Calculated properties

Calculations on LiTaH4 (space group P4/mmm) with r2SCAN yield a colour CIELAB (L*) of 75, a colour CIELAB (a*) of -2, a colour CIELAB (b*) of 10 and a colour CIELAB (C*) of 11.

Calculations on ordered CaMg0.5Zn0.5 (space group Cmcm) with r2SCAN yield a colour CIELAB (L*) of 87, a colour CIELAB (a*) of 0.00, a colour CIELAB (b*) of 4 and a colour CIELAB (C*) of 4.

Calculations on DyRh3B (space group Pm-3m) with r2SCAN yield a colour CIELAB (L*) of 79, a colour CIELAB (a*) of 3, a colour CIELAB (b*) of -7 and a colour CIELAB (C*) of 8.

Calculations on LaMgCu (space group P-62m) with r2SCAN yield a colour CIELAB (L*) of 83, a colour CIELAB (a*) of -2, a colour CIELAB (b*) of 7 and a colour CIELAB (C*) of 7.

Calculations on Sn2BiSb (space group R-3m) with r2SCAN+rVV10 yield a colour CIELAB (L*) of 96, a colour CIELAB (a*) of 0.00, a colour CIELAB (b*) of 0.00 and a colour CIELAB (C*) of 0.00.

Calculations on Fe2CuAl (space group F-43m) with r2SCAN yield a colour CIELAB (L*) of 77, a colour CIELAB (a*) of -3, a colour CIELAB (b*) of 2 and a colour CIELAB (C*) of 3.

With r2SCAN, we obtain for MnFeAl2 (space group P4/mmm) a colour CIELAB (L*) of 77, a colour CIELAB (a*) of -3, a colour CIELAB (b*) of 3 and a colour CIELAB (C*) of 4.

Calculations on U2PN2 (space group P-3m1) with r2SCAN yield a colour CIELAB (L*) of 71, a colour CIELAB (a*) of -5, a colour CIELAB (b*) of -3 and a colour CIELAB (C*) of 6.

With r2SCAN, we obtain for NbRuRhIr (space group Pmmm) a colour CIELAB (L*) of 83, a colour CIELAB (a*) of -1, a colour CIELAB (b*) of -4 and a colour CIELAB (C*) of 4.

With r2SCAN+rVV10, we obtain for La6Bi2ON (space group Fm-3m) a colour CIELAB (L*) of 64, a colour CIELAB (a*) of 17, a colour CIELAB (b*) of -2 and a colour CIELAB (C*) of 17.

With r2SCAN, we obtain for Sc2Ni3RhSi4 (space group P-4m2) a colour CIELAB (L*) of 74, a colour CIELAB (a*) of 1, a colour CIELAB (b*) of -1 and a colour CIELAB (C*) of 2.

With r2SCAN, we obtain for PtIn7GeO8 (space group F-43m) a colour CIELAB (L*) of 59, a colour CIELAB (a*) of 8, a colour CIELAB (b*) of 0.00 and a colour CIELAB (C*) of 8.

Calculations on YFeNi4 (space group Cmmm) with r2SCAN yield a colour CIELAB (L*) of 81, a colour CIELAB (a*) of 1, a colour CIELAB (b*) of 0.00 and a colour CIELAB (C*) of 1.

Calculations on Mg2ZrPd8 (space group C2/m) with r2SCAN yield a colour CIELAB (L*) of 80, a colour CIELAB (a*) of 1, a colour CIELAB (b*) of -1 and a colour CIELAB (C*) of 2.

With r2SCAN, we obtain for Sr3Ag2Al7 (space group R-3m) a colour CIELAB (L*) of 82, a colour CIELAB (a*) of -1, a colour CIELAB (b*) of 2 and a colour CIELAB (C*) of 3.

Calculations on BaRu2Ga9 (space group P6/mmm) with r2SCAN yield a colour CIELAB (L*) of 78, a colour CIELAB (a*) of 3, a colour CIELAB (b*) of -2 and a colour CIELAB (C*) of 4.